Compound; Space group; Case; Method; Remark; Result
Cs3PSeS2; Cm; -; SevenNet-0 (machine-learned potential); -; volume 39 Å³/atom
CuTiGe; Pnma; -; HSE06; -; density of states within about 0.4 eV of the Fermi level 0.425 states/eV per atom
Nb2Sn; I4/mmm; (001) surface, 18.1 Å film; LDA; -; density of states within about 0.2 eV of the Fermi level 0.870 states/eV per atom
Zr4RhGe; I422; niobium-on-zirconium substitution, 1 out of 16; r2SCAN+SOC; -; density of states within about 0.4 eV of the Fermi level 0.932 states/eV per atom
Mg5MnPt6; Immm; neutral vacancy on the platinum sublattice (next to 7 Mg, 1 Mn and 4 Pt), 24-atom cell, chemical potentials of the pure elements; r2SCAN+rVV10; doubtful: it includes the strain energy of another functional's geometry; defect formation energy 2.2 eV
PtTeCl2; P-1; isolated sheet, 1 layer thick; r2SCAN+rVV10; -; hole mass (harmonic mean over directions) 1.599 m_e
(11-20)-oriented Sc5C surface; R-3m; film thickness 9.8 Å; r2SCAN+D3(BJ); doubtful: it includes the strain energy of another functional's geometry; surface energy 1.7 J/m2
Y8Te; P-62m; neutral xenon interstitial, supercell of 27 atoms; r²SCAN; -; largest shift of a host atom 0.491 Å
ordered Ba0.75Sr0.25; P-6m2; lanthanum-on-barium substitution (next to 12 Ba), 1 out of 27; r²SCAN; -; "lattice constant a 4.420 Å; lattice constant c 14.66 Å; mean distance from the doped site to its 12 nearest neighbours 4.360 Å; change in volume per atom -2.063 %"
RbPO2H2; Pnma; -; AM05; -; "theoretical widest gap near the Fermi level 5.214 eV; theoretical gap between filled and empty levels 5.214 eV"
TaFe4Cd; F-43m; -; HSE06; -; theoretical band gap 0.0 eV
Y8Sb3Te4; C2/m; selenium-on-tellurium substitution (site 3 of 3), 1 out of 8; PET-MAD-S 1.6 (machine-learned potential); -; substitution energy -0.9 eV
TiPt3Si6; P3m1; -; GGA-PBEsol; -; "elastic constant C33 320.1 GPa; elastic constant C44 66.08 GPa; Poisson's ratio (Hill average) 0.359; longitudinal speed of sound in a polycrystal 5.188 km/s; transverse speed of sound in a polycrystal 2.435 km/s; elastic Debye temperature 324.3 K"
Fe6Pt5Ni; Immm; neutral vacancy on the platinum sublattice (site 3 of 3), supercell of 36 atoms; GGA-PBEsol; -; "density of states within about 0.4 eV of the Fermi level 0.820 states/eV per atom; spin polarisation near the Fermi level -34.90 %; net spin moment of the cell 57.85 μB; largest spin moment on one atom 2.922 μB"
LaIrO4; P2_1/c; -; vdW-DF-cx; -; density of states within about 0.4 eV of the Fermi level 0.656 states/eV per atom
(11-20)-oriented Sr2Ag6Sn surface; P-3m1; film thickness 11.9 Å; r2SCAN+D3(BJ)-ATM; -; density of states within about 0.2 eV of the Fermi level 0.365 states/eV per atom
(100)-oriented Ir2Zn2B surface; P4/mbm; film thickness 8.5 Å; r²SCAN; doubtful; density of states within about 0.2 eV of the Fermi level 0.391 states/eV per atom
CsRbMgCrH6; P3m1; -; LDA; -; energy of formation -0.3 eV/atom
Mo2Re2S5TeSe2; Pm; -; vdW-DF2; doubtful: it includes the strain energy of another functional's geometry; energy of formation -0.4 eV/atom
CaPt2ZnSi; P4/nmm; neutral vacancy on the platinum sublattice (5-fold site), 30-atom cell, chemical potentials of the pure elements; optB88-vdW; doubtful: it includes the strain energy of another functional's geometry; defect formation energy 2.2 eV
(100)-oriented In2GaAlTe4 surface; C2; film thickness 17.6 Å; r²SCAN; doubtful: the cells may differ in a second way, such as a distortion that only some of them made, so their differences needn't come from the stated change; surface energy 0.2 J/m2
Th2S2SeH2; -; isolated sheet; HISS; -; electron affinity 4.1 eV
Y2Co2Zn; P4/mbm; cadmium-on-zinc substitution, 1 out of 6; HSE06; doubtful: it relaxed to a cell whose proportions differ from the given one's by over 8%; "density of states within about 0.4 eV of the Fermi level 0.410 states/eV per atom; spin polarisation near the Fermi level 4.88 %; net spin moment of the cell 10.24 μB; largest spin moment on one atom 1.747 μB"
SrCaMgPAs; Cmc2_1; neutral vacancy on the calcium sublattice, 60-atom cell, chemical potentials of the pure elements; PET-OMat-S (machine-learned potential); -; defect formation energy 3.5 eV
Pd2Au3Cu; C2/m; -; vdW-DF3-opt2; -; density of states within about 0.4 eV of the Fermi level 0.468 states/eV per atom
HgAs2; P-3m1; (11-20) surface, 7.4 Å film; PET-OMAD-S+D3(BJ) (machine-learned potential); -; surface energy 0.7 J/m2
Ba2HfFeO6; Fm-3m; chlorine-on-oxygen substitution, 1 out of 18; GGA-PBEsol; -; "density of states within about 0.4 eV of the Fermi level 0.307 states/eV per atom; spin polarisation near the Fermi level -78.52 %; net spin moment of the cell 11.03 μB; largest spin moment on one atom 2.801 μB"
Nb2MoRu; Fm-3m; neutral vacancy on the ruthenium sublattice, 32-atom cell, chemical potentials of the pure elements; r²SCAN; -; defect formation energy 3.2 eV
lithium sulfide (Li2S); Pnma; (010) facet, film thickness 3.8 Å; rVV10; -; ionization energy 4.4 eV
Sb4S2SeTe3; Cm; -; sX-LDA; -; "theoretical smallest direct gap 0.610 eV; hole mass (harmonic mean over directions) 1.061 m_e"
Co2HfSi2; I4/mmm; indium-on-silicon substitution, 1 out of 10; r2SCAN+SOC; doubtful: it includes the strain energy of another functional's geometry; substitution energy 3.1 eV
Li2TlMnBr6; P-1; (100) surface, 10.4 Å film; GGA-PBEsol; -; largest spin moment on one atom 3.650 μB